DFT results

tetragonal yttrium dicarbide (I4/mmm, tetragonal), ε_biax = -2% in the (001) plane / DFT-HSE06 / density of states within about 0.2 eV of the Fermi energy 0.218 states/eV per atom / Fermi velocity averaged over the Fermi surface 10.74 10⁵ m/s / strain energy 9.660 meV atom⁻¹ / mean biaxial stress (tension positive) -5.888 GPa
zinc-blende BeSe (F-43m), -0.5% biaxial strain in the (001) plane / PET-OMat-S (machine-learned potential) / volume per atom 17.3 Å³ per atom
LaCuSi (I-4m2, tetragonal) / DFT-r2SCAN (remark: doubtful) / c-axis resistivity–mean free path product 27.27 10⁻¹⁶ Ω m²
B20 RuGe (P213) / PET-OMat-S (machine-learned potential) / min. optical phonon freq. at Γ (imag. as negative) 106.0 cm⁻¹